Calculated properties

Task: estimate the HSE06 ΔSCF on r2SCAN+rVV10 geometries result for an N atom (in a molecule with no bond to the surface; bonded to 2 N; accepting an H bond from O) of intact adsorbed benzotriazole on amorphous SiO2 surface at a coverage of 4.1 OH per nm² (0.69 nm⁻² coverage) (remark: not checked against measurements; one small patch, and a learned potential made the glass; the surface is metastable, as it has a lower form).
Answer: core-level N 1s binding-energy shift (relative to N bonded to 2 N in gaseous benzotriazole) 0.19 eV